| formula | symmetry | system | theory | remark | result | measured |
|---|---|---|---|---|---|---|
| rhombohedral Cd1 Mg1 Pd3 Si1 | R3m | -0.8% uniaxial strain along [1-100] | r2SCAN | - | unit cell dimension c 11.26 Å; density 8.314 g/cc; average nearest-neighbor distance ⟨d$_{NN}$⟩ 2.565 Å; shortest Si–X distance (X in the first shell) 2.447 Å; maximum first-shell bond length around silicon 2.452 Å; average Poisson strain 0.241 % | - |
| tetragonal Ag2 Ba2 F2 Se1 Te1 | P4mm | +3% biaxial strain in the (100) plane | HSE06 | - | unit cell dimension c 9.962 Å; density 6.120 g/cc; average nearest-neighbor distance ⟨d$_{NN}$⟩ 2.744 Å; shortest Ba–X distance (X in the first shell) 2.635 Å; maximum first-shell bond length around barium 2.752 Å; strain component in the direction normal to (100) -1.897 % | - |
| rhombohedral Be1 Cd2 S4 Zn1 | R3m | +1.2% uniaxial strain along [11-20] | r2SCAN | - | unit cell dimension c 38.86 Å; density 4.201 g/cc; average nearest-neighbor distance ⟨d$_{NN}$⟩ 2.322 Å; shortest Be–X distance (X in the first shell) 2.063 Å; maximum first-shell bond length around beryllium 2.338 Å; average Poisson strain -0.382 % | - |
| orthorhombic Mg1 O6 Pb1 Ti2 | Pmm2 | - | HSE06 | doubtful: two programs disagree under PBEsol | unit cell dimension c 4.624 Å | - |
| kotulskite (palladium monotelluride) | P6$_3$/mmc | +2.4% biaxial strain in the (10-10) plane | r2SCAN | - | unit cell dimension c 5.874 Å; density 8.795 g/cc; average nearest-neighbor distance ⟨d$_{NN}$⟩ 2.775 Å; shortest Te–X distance (X in the first shell) 2.775 Å; maximum first-shell bond length around tellurium 2.843 Å; strain component in the direction normal to (10-10) -3.081 % | unstrained PdTe (NiAs type, P63/mmc): a = 4.152, c = 5.67 Å; unstrained PdTe (kotulskite, nickeline type, P63/mmc): density 9.18 g/cm³ |
| tetragonal N1 Ni2 Si2 Sr1 | I4/mmm | +2% uniaxial strain along [100] | r2SCAN | - | unit cell dimension c 11.76 Å; density 5.226 g/cc; average nearest-neighbor distance ⟨d$_{NN}$⟩ 2.073 Å; shortest N–X distance (X in the first shell) 1.726 Å; maximum first-shell bond length around nitrogen 1.726 Å; average Poisson strain -0.556 % | - |
| rhombohedral O6 Pb3 Sn1 | R3 | - | PBEsol | doubtful | unit cell dimension c 19.54 Å | - |
| tetragonal Ga1 Si1 Sr1 Zn2 | I4mm | +0.8% uniaxial strain along [100] | r2SCAN | - | unit cell dimension c 10.65 Å; density 5.376 g/cc; average nearest-neighbor distance ⟨d$_{NN}$⟩ 2.671 Å; shortest Ga–X distance (X in the first shell) 2.483 Å; maximum first-shell bond length around gallium 2.588 Å; average Poisson strain -0.167 % | - |